Simulation summary

formula, case, method, remark, smallest bonded Rh–Rh distance [angstrom], largest bonded Rh–Rh distance [angstrom], Rh–C(ads) bond length [angstrom]
bare Rh(111) surface, "surface Rh atom (bonded to 9 Rh, and to C of the adsorbate; 0.1 Å above the adsorbate-free surface's top heavy atom; one of 4 alike) beside intact adsorbed dicobalt hexacarbonyl tert-butylacetylene, surface coverage 1.01 nm⁻²", r2SCAN+rVV10, "at best metastable, as a reacted form is lower", 2.64, 2.79, 2.03